[DFT-r2SCAN] Ca2Ni3P4 (P-4m2, #115), neutral Ni-on-P antisite (5-fold site), 36-atom host supercell: mean radial displacement of the defect's first coordination shell (positive outward) = 0.066 Å, largest atomic shift in the host crystal = 0.090 Å
[DFT-r2SCAN] BiCuGeY2 (P63/mmc, #194), neutral Bi-on-Cu antisite, 30-atom host supercell: mean radial displacement of the defect's first coordination shell (positive outward) = 0.304 Å, largest atomic shift in the host crystal = 0.304 Å
[DFT-r2SCAN] CuSc4Zr (P4/mmm, #123), neutral vacant Sc site (12-fold site), 24-atom host supercell: mean radial displacement of the defect's first coordination shell (positive outward) = 0.025 Å, largest atomic shift in the host crystal = 0.071 Å
[DFT-r2SCAN] Cu3RuZn4 (P4/mmm, #123), neutral Ru-on-Zn antisite, 32-atom host supercell: mean radial displacement of the defect's first coordination shell (positive outward) = 0.000 Å, largest atomic shift in the host crystal = 0.127 Å
[DFT-r2SCAN] AgPt2Te3 (P-3m1, #164), neutral vacant Te site, 36-atom host supercell: mean radial displacement of the defect's first coordination shell (positive outward) = 0.017 Å, largest atomic shift in the host crystal = 0.178 Å
[DFT-r2SCAN] CaCu4La2Si4 (Immm, #71), neutral vacant Si site (3-fold site), 33-atom host supercell: mean radial displacement of the defect's first coordination shell (positive outward) = 0.136 Å, largest atomic shift in the host crystal = 0.208 Å
[DFT-r2SCAN] Mn2FePt2Ni7 (Cmmm), neutral Ni-on-Mn antisite, 24-atom cell: mean radial displacement of the defect's first coordination shell (positive outward) = -0.022 Å, largest atomic shift in the host crystal = 0.028 Å
[DFT-r2SCAN] Nb3Te5 (P1, #1), neutral vacant Te site (site 8 of 10), 32-atom host supercell: mean radial displacement of the defect's first coordination shell (positive outward) = 0.002 Å, largest atomic shift in the host crystal = 0.145 Å
[DFT-r2SCAN] Ni7V (Fm-3m, #225), neutral vacant Ni site (next to 12 Ni), 32-atom host supercell (remark: doubtful): mean radial displacement of the defect's first coordination shell (positive outward) = -0.027 Å, largest atomic shift in the host crystal = 0.027 Å
[DFT-r2SCAN] CoSiTi (P4/nmm, #129), neutral Co-on-Ti antisite, 24-atom host supercell: mean radial displacement of the defect's first coordination shell (positive outward) = -0.022 Å, largest atomic shift in the host crystal = 0.053 Å
[DFT-HSE06] CdMgO4Zn2 (I-4, #82), neutral vacant Mg site, 32-atom host supercell: mean radial displacement of the defect's first coordination shell (positive outward) = 0.403 Å, largest atomic shift in the host crystal = 0.406 Å
[DFT-r2SCAN] GaPdRuZn (F-43m, #216), neutral Zn-on-Ga antisite, 32-atom host supercell: mean radial displacement of the defect's first coordination shell (positive outward) = 0.019 Å, largest atomic shift in the host crystal = 0.032 Å
[DFT-r2SCAN] PSeYZr (R3m, #160), neutral vacant Y site, 28-atom host supercell: mean radial displacement of the defect's first coordination shell (positive outward) = 0.012 Å, largest atomic shift in the host crystal = 0.063 Å
[DFT-PBEsol] Ti3CrN4 (Pmmm), neutral N vacancy (site 3 of 3), 32-atom cell: mean radial displacement of the defect's first coordination shell (positive outward) = 0.045 Å, largest atomic shift in the host crystal = 0.057 Å
[rVV10] Mn3PtS8 (R-3m, #166), neutral vacant S site (next to 2 Mn and 1 Pt), 24-atom host supercell: mean radial displacement of the defect's first coordination shell (positive outward) = 0.133 Å, largest atomic shift in the host crystal = 0.184 Å
[DFT-r2SCAN] MgIrZn (C2/m), neutral Ir-on-Mg antisite, 36-atom cell: mean radial displacement of the defect's first coordination shell (positive outward) = -0.044 Å, largest atomic shift in the host crystal = 0.244 Å
[DFT-r2SCAN] Al4Ba2Ga3Mg (P-4m2, #115), neutral vacant Al site (site 2 of 3), 30-atom host supercell: mean radial displacement of the defect's first coordination shell (positive outward) = 0.088 Å, largest atomic shift in the host crystal = 0.147 Å
[DFT-r2SCAN] Ta5Ti2 (I4/mmm, #139), neutral vacant Ta site (next to 8 Ta), 35-atom host supercell: mean radial displacement of the defect's first coordination shell (positive outward) = -0.141 Å, largest atomic shift in the host crystal = 0.239 Å
[DFT-r2SCAN] Sc3Se2Si (C2/c, #15), neutral vacant Sc site (site 2 of 2), 36-atom host supercell: mean radial displacement of the defect's first coordination shell (positive outward) = 0.011 Å, largest atomic shift in the host crystal = 0.074 Å
[DFT-r2SCAN] Ni8PdPt6 (C2/m, #12), neutral vacant Pt site (site 2 of 2), 30-atom host supercell: mean radial displacement of the defect's first coordination shell (positive outward) = -0.054 Å, largest atomic shift in the host crystal = 0.156 Å
[DFT-r2SCAN] CsF3Pb (R3c, #161), neutral vacant F site, 30-atom host supercell: mean radial displacement of the defect's first coordination shell (positive outward) = -0.267 Å, largest atomic shift in the host crystal = 0.662 Å
[DFT-PBEsol] B2Mn (P6/mmm, #191), neutral Mn-on-B antisite, 24-atom host supercell: mean radial displacement of the defect's first coordination shell (positive outward) = 0.090 Å, largest atomic shift in the host crystal = 0.284 Å
[DFT-r2SCAN] GeNiTa (P-62m, #189), neutral vacant Ge site (next to 3 Ni and 6 Ta), 27-atom host supercell: mean radial displacement of the defect's first coordination shell (positive outward) = -0.173 Å, largest atomic shift in the host crystal = 0.274 Å
[DFT-HSE06] PtS2 (Fd-3m, #227), neutral vacant Pt site, 24-atom host supercell (remark: doubtful: the cell, or its vacuum, may be too small for this result): mean radial displacement of the defect's first coordination shell (positive outward) = 0.154 Å, largest atomic shift in the host crystal = 1.025 Å
[DFT-r2SCAN] As4P3SY8 (R-3m, #166), neutral As-on-P antisite, 32-atom host supercell: mean radial displacement of the defect's first coordination shell (positive outward) = 0.031 Å, largest atomic shift in the host crystal = 0.032 Å
[DFT-r2SCAN] Fe4MgMo (F-43m, #216), neutral Mo-on-Fe antisite, 24-atom host supercell (remark: doubtful): mean radial displacement of the defect's first coordination shell (positive outward) = 0.040 Å, largest atomic shift in the host crystal = 0.044 Å
[DFT-r2SCAN] Ge2Ir (C2/m, #12), neutral vacant Ge site (site 3 of 3), 36-atom host supercell: mean radial displacement of the defect's first coordination shell (positive outward) = 0.079 Å, largest atomic shift in the host crystal = 0.124 Å
[DFT-r2SCAN] NNi3Pd (C2/m, #12), neutral vacant Ni site (site 1 of 3), 30-atom host supercell: mean radial displacement of the defect's first coordination shell (positive outward) = 0.075 Å, largest atomic shift in the host crystal = 0.075 Å
[DFT-r2SCAN] AgFeSc2 (P4/mmm, #123), neutral Ag-on-Sc antisite, 32-atom host supercell: mean radial displacement of the defect's first coordination shell (positive outward) = -0.026 Å, largest atomic shift in the host crystal = 0.177 Å
[DFT-r2SCAN] CaCu4Si3 (P4/mmm), neutral Cu vacancy, 32-atom cell: mean radial displacement of the defect's first coordination shell (positive outward) = -0.008 Å, largest atomic shift in the host crystal = 0.061 Å
[DFT-r2SCAN] Ca3Sr2Zn2 (P-1, #2), neutral vacant Ca site (4-fold site), 35-atom host supercell: mean radial displacement of the defect's first coordination shell (positive outward) = 0.059 Å, largest atomic shift in the host crystal = 0.317 Å
[DFT-r2SCAN] Cs4HgP2 (R-3m, #166), neutral Hg-on-P antisite, 28-atom host supercell: mean radial displacement of the defect's first coordination shell (positive outward) = 0.187 Å, largest atomic shift in the host crystal = 0.471 Å